Computed values

| Compound | Symmetry | System | Theory | Theoretical bandgap [eV] |
|---|---|---|---|---|
| In5GaAs3PSb2 | P1 | +1.2% biaxial strain in the (010) plane | GGA-PBEsol | 0.00 |